DFT results

optB88-vdW//rev-vdW-DF2 predicts that the reaction Cu(hfac)(cod)* + O* → Cu(CF3C(O)CC(CF3)O)(cod)* + OH* on Cu(111) (cod: 1,5-cyclooctadiene, hfac: hexafluoroacetylacetonate) (remark: the same calculation in rev-vdW-DF2 missed its lab check; the barrier may be too low, as DFT didn't follow the whole path) has an activation barrier from the separately adsorbed reactants of 0.54 eV.